the reaction Ru(dmbd)(CO)3* → Ru(dmbd)(CO)2* + CO* on Ru(0001) precovered with 7.5 NH per nm², 1.59 nm² cell, dmbd: 2,3-dimethylbutadiene | RPBE//rev-vdW-DF2 (remark: the reactant is unbound in this method, so this means little; the top lies below the separated reactants or products) | activation barrier from the adsorbed reactant -0.38 eV
decomposition of SiHF₃* into SiF₃* and H* over Ni/Si-terminated NiSi(010) (lattice constants ordered b < a < c) | optB88-vdW//rev-vdW-DF2 (remark: the same calculation in rev-vdW-DF2 missed its lab check) | activation barrier from the adsorbed reactant 0.02 eV | energy of the transition state relative to the gas-phase reactant -0.37 eV
fragmentation of the adsorbed aluminum amidinate Al(Me-amd)(C₂H₅) into Al(Me-amd)* + C₂H₅* on IrAl(110) terminated by a layer of aluminum and iridium atoms, Me-amd: N,N'-dimethylacetamidinate | optB88-vdW//rev-vdW-DF2 (remark: the same calculation in rev-vdW-DF2 missed its lab check; an earlier saddle may be higher) | activation barrier from the adsorbed reactant 0.41 eV
*MoO(NH₃)Cl → *MoOCl + *NH₃ on β-Mo₂N(001) (Mo/N-terminated) | r²SCAN+rVV10//rev-vdW-DF2 (remark: the same calculation in rev-vdW-DF2 missed its lab check) | activation barrier from the adsorbed reactant 0.62 eV
loss of one H atom from adsorbed CH₃ to the N/Ti-terminated TiN(100) surface, leaving CH₂* and H* | r²SCAN+rVV10//rev-vdW-DF2 (remark: the same calculation in rev-vdW-DF2 missed its lab check; a much lower path may exist) | activation barrier from the adsorbed reactant 2.33 eV
carbon-depositing step CNH* → NH* + C* on the (110) face of tungsten | RPBE//rev-vdW-DF2 | activation barrier from the adsorbed reactant 0.93 eV
the reaction SiI4* → SiI3* + I* on Si-terminated tetragonal MoSi2(112) | rev-vdW-DF2 (remark: this method missed its lab check; an adsorbate has partly split; the saddle is mainly another motion than the bond's breaking) | activation barrier from the adsorbed reactant 0.67 eV
the reaction Ir(cyclo[C(CH2)CHCHCHCH])(cod)* → Ir(cod)* + cyclo[C(CH2)CHCHCHCH]* on Ir(211), cod: 1,5-cyclooctadiene | RPBE//rev-vdW-DF2 | activation barrier from the adsorbed reactant 0.25 eV
cyclo[CH(SiI)CHCHCHCH]* ⟶ cyclo[CH(Si)CHCHCHCH]* + I* on CoSi₂(111) with Si termination | rev-vdW-DF2 (remark: this method missed its lab check) | activation barrier from the adsorbed reactant 0.33 eV
reaction Ni(tmeda)Cl2* → Ni(CH3N(CH3)CH2CHN(CH3)CH3)Cl2* + H* on Si-terminated NiSi2(111), tmeda: tetramethylethylenediamine | RPBE//rev-vdW-DF2 (remark: may be bound too weakly, as this method favours another spin; a much lower path may exist; it probably has a faster way to split) | activation barrier from the adsorbed reactant 2.22 eV | energy of the transition state relative to the gas-phase reactant 2.01 eV
loss of one H atom from adsorbed CHCHC to the Rh(111) surface, leaving CCHC* and H*, at a CH₃C precoverage of 4.0 per nm², 1.01 nm² of surface per periodic cell | r²SCAN+rVV10//rev-vdW-DF2 (remark: the same calculation in rev-vdW-DF2 missed its lab check on clean surfaces' barriers; the slab's lower magnetic state isn't used) | activation barrier from the adsorbed reactant 0.68 eV | reverse activation barrier from the separately adsorbed products 0.66 eV | energy of the transition state less that on the clean surface, both relative to the gas 0.19 eV
reaction Al(CH3)3* → Al(CH3)2* + CH3* on Al-terminated θ-CuAl2(001) precovered with 2.2 dmap per nm², 1.83 nm² cell, dmap: 1-dimethylamino-2-propoxide | r²SCAN+rVV10//rev-vdW-DF2 (remark: the same calculation in rev-vdW-DF2 missed its lab check on clean surfaces' barriers; the surface itself rearranges; the layer rearranges into a higher form than its reference, and a lower one may exist; getting through the layer probably has a higher barrier) | activation barrier from the adsorbed reactant 0.89 eV | energy of the transition state relative to the gas-phase reactant -0.39 eV
reaction O2* → 2 O* on Ni-terminated δ-Ni2Si(100) (axes b < a < c) | r²SCAN+rVV10//rev-vdW-DF2 (remark: the same calculation in rev-vdW-DF2 missed its lab check; it probably has a faster way to split) | activation barrier from the adsorbed reactant 0.17 eV | energy of the transition state relative to the gas-phase reactant -1.59 eV
reaction vtms* → Si(CH3)3* + CH2CH* on Cu(111), vtms: vinyltrimethylsilane, SiC5H12 | r²SCAN+rVV10//rev-vdW-DF2 (remark: the same calculation in rev-vdW-DF2 missed its lab check) | activation barrier from the adsorbed reactant 0.80 eV | energy of the transition state relative to the gas-phase reactant -0.11 eV
the reaction CH* → C* + H* on Co(0001) | optB88-vdW//rev-vdW-DF2 (remark: the same calculation in rev-vdW-DF2 missed its lab check) | activation barrier from the adsorbed reactant 1.09 eV
loss of one H atom from adsorbed CNH₂ to the Al/Sc-terminated Al₃Sc(111) surface, leaving CNH* and H* | optB88-vdW//rev-vdW-DF2 (remark: the same calculation in rev-vdW-DF2 missed its lab check) | activation barrier from the adsorbed reactant 1.16 eV
the reaction MoO2I2* → MoO2I* + I* on Mo(110) precovered with 8.9 C per nm², 1.12 nm² cell | r²SCAN+rVV10//rev-vdW-DF2 (remark: the same calculation in rev-vdW-DF2 missed its lab check on clean surfaces' barriers; the surface itself rearranges; the layer rearranges into a higher form than its reference, and a lower one may exist; it may split as it lands; the layer has a lower arrangement that the search missed; may include a further rebuilding of the surface; the top lies below the separated reactants or products) | activation barrier from the adsorbed reactant 0.27 eV
reaction Al(iPr-amd)* → Al* + iPr-amd* on Al/Ni-terminated NiAl(110), iPr-amd: N,N'-diisopropylacetamidinate | optB88-vdW//rev-vdW-DF2 (remark: the same calculation in rev-vdW-DF2 missed its lab check) | activation barrier from the adsorbed reactant 2.07 eV
the reaction RuF* → Ru* + F* on Ru/Si-terminated CsCl-type RuSi(110) | RPBE//rev-vdW-DF2 | activation barrier from the adsorbed reactant 0.85 eV
SiH₂Br(ads) → SiHBr(ads) + H(ads) on Si-terminated tetragonal WSi₂(112) | optB88-vdW//rev-vdW-DF2 (remark: the same calculation in rev-vdW-DF2 missed its lab check; the surface itself rearranges) | activation barrier from the adsorbed reactant 0.56 eV
the reaction Ti(CH3CH(CH3)O)2* → Ti(CH3CH(CH3)O)(CH3C(CH3)O)* + H* on Si-terminated C54-TiSi2(111) | r²SCAN+rVV10//rev-vdW-DF2 (remark: the same calculation in rev-vdW-DF2 missed its lab check; the barrier may be too low, as DFT didn't follow the whole path) | activation barrier from the adsorbed reactant 1.24 eV
C5H6(ad) → C5H5(ad) + H(ad) on RuAl(100) (Al-terminated) | RPBE//rev-vdW-DF2 | activation barrier from the adsorbed reactant 0.78 eV | energy of the transition state relative to the gas-phase reactant 0.17 eV
reaction SiCl* → Cl* + Si* on Sc/Si-terminated ScSi(010) (axes c < a < b) | RPBE//rev-vdW-DF2 (remark: a bond is so stretched that an adsorbate may be little more than its pieces; the top lies below the separated reactants or products) | activation barrier from the adsorbed reactant -0.04 eV
SiHCl₃* → SiHCl₂* + Cl* on Si-terminated TiSi(210) (b < c < a) | rev-vdW-DF2 (remark: this method missed its lab check; the barrier may be too low, as DFT didn't follow the whole path) | activation barrier from the adsorbed reactant 0.20 eV | energy of the transition state relative to the gas-phase reactant -1.25 eV
the reaction C2H4* → CH2CH* + H* on Si-terminated Mo5Si3(110) | RPBE//rev-vdW-DF2 | activation barrier from the adsorbed reactant 0.96 eV | energy of the transition state relative to the gas-phase reactant 0.04 eV
the reaction C2H6* → 2 CH3* on Al-terminated γ-TiAl(110) | RPBE//rev-vdW-DF2 | activation barrier from the adsorbed reactant 3.06 eV | energy of the transition state relative to the gas-phase reactant 3.13 eV
elementary step SiCl₂CH₃* → CH₃* + SiCl₂* over silicon-terminated ZrSi₂(021) indexed with c < a < b | r²SCAN+rVV10//rev-vdW-DF2 (remark: the same calculation in rev-vdW-DF2 missed its lab check) | activation barrier from the adsorbed reactant 1.71 eV
dissociation of cyclo[CH₂CH₂CH₂CH₂CH₂]* into cyclo[CH₂CH₂CH₂CH₂CH]* and H* on the Si-terminated IrSi(011) surface (axes b < a < c) | RPBE//rev-vdW-DF2 (remark: the reactant is unbound in this method, so this means little) | activation barrier from the adsorbed reactant 1.11 eV
dissociation of adsorbed NH₂N into adsorbed NH₂ and adsorbed N on the N-terminated (10-11) surface of ε-TaN | RPBE//rev-vdW-DF2 | activation barrier from the adsorbed reactant 0.39 eV
the reaction COH* → OH* + C* on Si-terminated Mo3Si(110) | r²SCAN+rVV10//rev-vdW-DF2 (remark: the same calculation in rev-vdW-DF2 missed its lab check) | activation barrier from the adsorbed reactant 0.85 eV
the reaction CH3N(C)CH2CNCH3* → CH3N(C)CH2CNCH2* + H* on Ni(111) | r²SCAN+rVV10//rev-vdW-DF2 (remark: the same calculation in rev-vdW-DF2 missed its lab check) | activation barrier from the adsorbed reactant 1.21 eV
SiClF₃(ads) → SiF₃(ads) + Cl(ads) on Si-terminated NbSi₂(10-12) | RPBE//rev-vdW-DF2 (remark: the reactant is unbound in this method, so this means little) | activation barrier from the adsorbed reactant 0.71 eV